Computed values

compound & symmetry & functional & energy separation between the two highest valence bands [eV] \\
\hline
C10H6F3LiN6 & P-1 & r2SCAN+rVV10 & 0.09 \\
LiSnO5As & C2/c & r2SCAN & 0.24 \\
CsTlSe2H2 & I4/m & r2SCAN+rVV10 & 0.05 \\
PdCuBiSe3 & P212121 & r2SCAN & 0.00 \\
BiCa3P & P4/mbm & r2SCAN+rVV10 & 0.00 \\
SnCuLaS3 & Pnma & r2SCAN & 0.00 \\
CuCaSbSe3 & P21/m & r2SCAN & 0.24 \\
C12H5N5O2S6 & P-1 & r2SCAN+rVV10 & 0.00 \\
Ba3AlN3 & P21/c & r2SCAN & 0.00 \\
Li3AgH4 & Pmn21 & r2SCAN & 0.32 \\
AuLi4I5 & R3m & r2SCAN+rVV10 & 0.00 \\
NbAgCs2S4 & Fddd & r2SCAN+rVV10 & 0.00 \\
Ga2SrSe4 & I422 & r2SCAN+rVV10 & 0.01 \\
SrHgGa2Cl8 & R-3 & r2SCAN+rVV10 & 1.89 \\
TaPaIn2O8 & Cmmm & r2SCAN & 0.00 \\
RbTl2TaCl8 & P2/m & r2SCAN+rVV10 & 0.39 \\
Rb2PtS2 & Cmc21 & r2SCAN+rVV10 & 0.03 \\
CdSiO3 & P21/c & r2SCAN & 0.00 \\
MgNa6S4 & P63mc & r2SCAN & 0.08 \\
ZnLa2S4 & Pnma & r2SCAN+rVV10 & 0.00 \\
PmCaKBr6 & P-31c & r2SCAN+rVV10 & 0.00 \\
C10H22MgN4O16P4 & P-1 & r2SCAN+rVV10 & 0.00 \\
AlLaSe2 & Pm & r2SCAN & 2.68 \\
enargite-type Cu3PSe4 & - & r2SCAN & 0.01 \\